Simulation summary

HSE06 on r2SCAN geometries run on GaN (space group P6_3mc) doped with 9.2×10²⁰ cm⁻³ of Te replacing 2.08% of the N atoms, periodically repeated neutral dopants, lattice constants fixed at the undoped r2SCAN values, no SOC (remark: this method missed its lab check) finished: rigid-band blue shift of the absorption edge of the undoped host at the same electron density = 1.324 eV, m*_e,opt of the undoped host in the RBA at matched carrier density = 0.406 m0, unscreened plasmon energy of the undoped host at matched electron density in the rigid-band approximation (RBA) = 1.76 eV
rev-vdW-DF2 on r2SCAN+rVV10 geometries run on phosphosilicate glass with one P to eight Si (modelled as Si32P4O74), one N2 molecule, at one cell's lowest site, centred 2.99 Å from the nearest atom of the undisturbed glass, closest contact N to O 2.92 Å (remark: not checked against measurements; the glass is a bond-switching model) finished: solution energy (relative to the free gas, negative if bound) = -0.18 eV
DD-RSH-CAM run on h-BN, zinc replacing boron (remark: this method missed its lab check on levels) finished: ZPL (e⁻ capture at q = 0) = 4.15 eV, reorganization energy for electron capture by the q = 0 defect = 0.70 eV, ⟨ħω⟩ (e⁻ capture, initial q = 0) = 130 meV, lower-bound Huang-Rhys factor for capture of an electron by the defect with charge 0 = 5.4, classical nonradiative multiphonon (NMP) barrier for electron capture in charge state 0 = 4.23 eV, free-to-bound emission peak (radiative electron capture, initial q = 0) = 3.45 eV
r2SCAN+rVV10//rev-vdW-DF2 run on C2H5-covered Pt(111), in-plane cell area 1.29 nm² finished: integral formation energy per adsorbate at 7.0 nm⁻², CH4(g)/H2(g) references = 1.11 eV, integral formation energy per adsorbate at 7.8 nm⁻², CH4(g)/H2(g) references = 1.35 eV, integral formation energy per adsorbate at 9.3 nm⁻², CH4(g)/H2(g) references = 1.76 eV
r2SCAN+rVV10 run on SiO2 (amorphous, surface OH: 4.1 nm⁻²), band of the rock of CH3 bonded to Si (mixed with the antisymmetric Si-C stretch of CH3 bonded to Si; the 3rd highest in wavenumber of 3 such; one mode per cell) at the reacting site after the step O-H* + SiMe3Cl → O-SiMe2Cl* + CH4, in-plane cell area of 1.5 nm² (remark: one small patch, and a learned potential made the glass; the product may have lower forms) finished: contribution of the assigned motion to the band = 73 %
harmonic transition-state theory on rev-vdW-DF2 run on reaction of adsorbed HCl with adsorbed O to form adsorbed OH and adsorbed Cl on cobalt (0001) (remark: this method missed its lab check on barriers; the path may rise further; only an estimate, as no saddle converged) finished: log10 k_fwd (s⁻¹ per site, unit coverages) at 200 °C = 11.1, log10 k_fwd (s⁻¹ per site, unit coverages) at 300 °C = 11.2, log10 k_fwd (s⁻¹ per site, unit coverages) at 400 °C = 11.3, log10(k_rev/s⁻¹) at 300 °C, per site at unit coverages = 0.3
r2SCAN + T-matrix and Boltzmann transport run on monoclinic ZrO2 in P21/c, vacancy on O's site, threefold O site, charge +2, no free-carrier scattering, 1e20 defects/cm³, axes a < b < c (remark: this method missed its lab check on dopants that give free carriers; the defect's scattering is probably a little low; the host's anharmonic force constants fit less well than usual; a lower structure may have been missed; this charge state may not be the stable one) finished: κ_L along a at 300 K = 8.94 W/(m K), b-axis lattice thermal conductivity κ_lat at 300 K = 10.2 W/(m K), κ_lat normal to the ab plane at 300 K = 7.95 W/(m K)
harmonic transition-state theory on optB88-vdW//rev-vdW-DF2 run on CH2NH2_ads → CH2NH_ads + H_ads on silicon-terminated tetragonal WSi2(112) (remark: the same calculation in rev-vdW-DF2 missed its lab check on barriers) finished: log10 of the forward rate constant in s⁻¹ at 200 °C = 3.7, log10 of the forward rate constant in s⁻¹ at 300 °C = 5.3, log10 of the forward rate constant in s⁻¹ at 400 °C = 6.4, log10(k_rev/s⁻¹) at 300 °C, per site at unit coverages = 1.0
optB88-vdW//rev-vdW-DF2 run on elementary step CH3CH2CH2CH3* + * → CH3CH2CH2CH2* + H* on Ru(0001) (remark: not checked against measurements) finished: reaction energy relative to isolated adsorbed species, without coadsorbate interactions = -0.06 eV
r2SCAN+rVV10 run on NH3 adsorbed on bare MgO(100), coverage 0.71 per nm², intact finished: shortest N-Mg bond length between adsorbate and surface = 2.23 Å, largest change in d(N–H) from the free to the adsorbed molecule = 0.002 Å
r2SCAN meta-GGA run on interface between bcc molybdenum (110) and fcc rhodium (111), listed bottom to top, common cell with 5:6 surface unit cells, peak strain 2.2%, successive crystals' close-packed directions rotated 19° (remark: an idealized interface) finished: d_interlayer (bottom Mo/top Rh) = 2.25 Å, Mo–Rh distance of closest approach at the interface with Rh on top of Mo = 2.43 Å
r2SCAN+rVV10 run on clean Si(001)-2×1, gain peak (mostly the symmetric Si-H stretch of SiH3 bonded to Ge) in the infrared difference spectrum (after less before, reacting groups only, field normal to the surface, 20 cm-1 line width) of the step SiH4(g) → SiH3* + H* (at neighbouring atoms of two dimers in one row (bare Ge and bare Ge)), 2.4 nm² cell (remark: the product may have lower forms) finished: harmonic vibrational frequency = 2207 cm^-1
rev-vdW-DF2 run on Ta((CH3)3CN)(HN(CH3)2)(N(CH3)2)2(NH2) adsorbed on N-terminated ε-TaN(10-11) finished: adsorbate net charge from Bader charge analysis = -0.47 e, ΔΦ_ads at an area of 1.96 nm² per adsorbate = -1.02 eV, upper end of the adsorbate's harmonic vibrational spectrum = 3458 cm^-1
r2SCAN-D4//ωB97X-D3(BJ) run on the gas-phase dissociation RuMeF → RuF + CH3 (remark: not checked against measurements) finished: bond dissociation energy at 0 K = 2.55 eV
r2SCAN with HSE06 band edges run on rhombohedral AlF3, boron in an interstitial position (remark: a lower state may be missing; the host's gap may be too narrow) finished: donor level (1+/0) above E_v = 6.21 eV, donor ionization energy (1+/0) = 4.30 eV, acceptor ionization energy (0/1-) = 8.18 eV, acceptor level (0/1-) below E_c = 2.34 eV
DD-PBE0 on HSE06 geometries run on monoclinic HfO2 in P21/c, no. 14, ruthenium in an interstitial position, charge +1, spin 1/2, about Ci symmetry, nucleus: Hf with 7 O at 2.03 to 2.28 Å, 3.3 Å from the atom with the most spin, mean of 2 alike (remark: hardly checked against measurements for such a metal; the isotropic part lacks core polarization) finished: A_iso(¹⁷⁷Hf) = -1.11 MHz, ¹⁷⁷Hf anisotropic hyperfine parameter b (A∥ = a + 2b) = -0.07 MHz